First-principles data

tetragonal Pb8In7Sc5 (I4/m, #87)
functional: DFT-r2SCAN
theoretical density: 8.81 g/cm3
cohesive energy of the solid: 3.20 eV per atom
DOS at the Fermi level: 0.491 per eV per atom

hexagonal BeTiP (P63/mmc, #194)
functional: DFT-r2SCAN
volume: 12.0 Å³ per atom

monoclinic Sr4ON (P2/m, #10)
functional: DFT-r2SCAN
calculated E_gap: 0.00 eV

orthorhombic KAlO4Te (Cmc21, #36)
functional: DFT-r2SCAN
volume: 16.2 Å³ per atom

orthorhombic AuKC (Cmcm, #63)
functional: DFT-r2SCAN
bulk modulus B: 37 GPa

monoclinic Ta2MgSr3O9 (P21/c, #14)
functional: DFT-HSE06
calculated minimum direct band gap: 5.24 eV

monoclinic ReW7Ca7RbO32 (P2, #3)
functional: r2SCANh
volume: 13.4 Å³ per atom

rhombohedral Mo13N24 (R-3m, #166)
functional: r2SCAN+rVV10
net magnetization: 0.00 μ_B/atom

antifluorite Rb2O
functional: DFT-r2SCAN
formation energy from the elements: -1.06 eV per atom
experiment: formation enthalpy -339 kJ/mol, or -1.171 eV/atom (298 K)

orthorhombic TlSmSi (Cmcm, #63)
functional: r2SCAN+rVV10
volume: 24.3 Å³ per atom

triclinic Ca7Ag24LiF48 (P1, #1)
functional: DFT-r2SCAN
theoretical density: 5.45 g/cm3
energy relative to competing phases: 48 meV/atom
cohesive energy of the solid: 3.63 eV per atom

cubic InMgSc6 (Fm-3m, #225)
functional: DFT-r2SCAN
formation energy from the elements: -0.15 eV per atom

ScTaGe (P-62m), (21-31) surface
functional: DFT-r2SCAN
γ_surf: 1.96 J/m2

SrNdGaO4 (Aem2)
functional: HSEsol
volume: 12.7 Å³ per atom

monoclinic CuAg2LiSi2S6 (Pc, #7), P_S center
functional: r2SCAN, against HSE06's band edges
dopant acceptor ionization energy E_A − E_V: 1.07 eV
energy separation between the deepest defect level and the nearest band edge: 1.07 eV

rhombohedral Sc2Te3 (R-3c, #167)
functional: r2SCAN+rVV10
bulk modulus B: 54 GPa

triclinic Li3Cu(C6H4O3N)4·4H2O (P1, #1)
functional: r2SCAN+D4
calculated minimum direct band gap: 1.09 eV

trigonal TaSnS4(11-20) surface (P3m1, #156)
functional: DFT-r2SCAN
γ_surf: 0.61 J/m2

hexagonal NiTiSi (P-62m, #189)
functional: DFT-r2SCAN
bulk modulus B: 186 GPa

triclinic MoW8Lu15O48 (P1, #1)
functional: DFT-r2SCAN
max. atomic moment: 1.52 μ_B
μ_0M: 0.00 T
FM stabilisation energy against the most favourable competing order: -3 meV per magnetic atom

tetragonal MgSr2O2Br2 (I4/mmm, #139)
functional: r2SCAN+rVV10
theoretical density: 4.75 g/cm3
energy relative to competing phases: 37 meV/atom
cohesive energy of the solid: 4.82 eV per atom

rhombohedral Ta4Ni5Ba10O30(10-11) surface (R-3m, #166), ISPIN = 1
functional: r2SCAN+U
γ_surf: 0.89 J/m2

BaSrCa5Bi2SiO6 (Amm2)
functional: DFT-r2SCAN
net magnetization: 0.00 μ_B/atom

rhombohedral AlMg2B5(0001) surface (R-3m, #166)
functional: DFT-r2SCAN
WF: 4.78 eV

Ga2TiIr3O12 (Cmmm)
functional: DFT-r2SCAN
volume: 10.5 Å³ per atom

cubic Ga4Re24Zr (I-43m, #217)
functional: DFT-r2SCAN
formation energy from the elements: -0.04 eV per atom

hexagonal Zn11LuLa11GeSi12 (P-6m2, #187)
functional: DFT-r2SCAN
calculated E_gap: 0.00 eV

orthorhombic SnGe2O5 (Pbam, #55)
functional: DFT-HSE06
calculated E_gap: 1.52 eV

orthorhombic AgRbCsSeCl (Cmc21, #36)
functional: optB86b-vdW
formation energy from the elements: -1.26 eV per atom

hexagonal Ni3Si(30-31) surface (P63/mmc, #194), ISPIN = 1
functional: DFT-r2SCAN
WF: 4.86 eV

Ca3GaO (Pm-3m)
functional: DFT-PBEsol
formation energy from the elements: -1.42 eV per atom

triclinic MoZr2O6 (P-1, #2)
functional: r2SCAN+U (on a learned potential's structures, which DFT didn't relax again where its forces were small, with any size correction from that potential's own relaxations)
E_m (H_i, lowest-barrier path): 0.92 eV